First-principles data

With r2SCAN+rVV10, we obtain for a surface O atom (bonded to Si, and to Sb of the adsorbate; 0.4 Å below the adsorbate-free surface's top heavy atom) beside the adsorbed product of the step O-Sb(OEt)2* + Sb(SiMe3)3 → O-Sb(OEt)(Sb(SiMe3)2)* + SiMe3(OEt) (earlier: Sb(OEt)3 binds at O-H and loses OEt as EtOH) on (101) surface of α-cristobalite SiO2 with a single-silanol density of 4.9 nm⁻² (at a coverage of 0.61/nm²) (remark: the product may have lower forms) a length of the O–Si bond of 1.60 Å and an O(surface)-Sb(adsorbate) bond distance of 1.96 Å.